Calculated properties

Formula	Space group	Method	Result
Ba<sub>2</sub>H<sub>2</sub>Te	I4/mmm	the RPA on formation and cohesion (on PBEsol's orbitals)	formation energy in the random phase approximation -1.19 eV/atom; E<sub>coh</sub> (RPA) 3.26 eV/atom
laffittite (HgAgAsS<sub>3</sub>)	-	r2SCAN+rVV10	rigidity modulus 17 GPa; E 44 GPa
Cr<sub>2</sub>H<sub>11</sub>N<sub>5</sub>	Pm	r2SCAN+rVV10	mean atomic volume 8.8 Å³/atom
beryllium carbonate	Ama2	G0W0@r2SCAN	theoretical smallest vertical QP gap minus fundamental QP gap (G₀W₀ without e–h interaction) 0.15 eV
Cd<sub>2</sub>CsCl<sub>5</sub>	P-3m1	HSEsol	E<sub>f</sub> -1.49 eV/atom
OsRb<sub>2</sub>Cl<sub>6</sub>	I4/mmm	r2SCAN+rVV10	theoretical direct band gap 0.39 eV
Os<sub>2</sub>CeLiB<sub>8</sub>	Amm2	r²SCAN	E<sub>f</sub> -0.36 eV/atom
PtMo<sub>4</sub>B<sub>4</sub>	P-4m2	PBE	bulk elastic modulus 294 GPa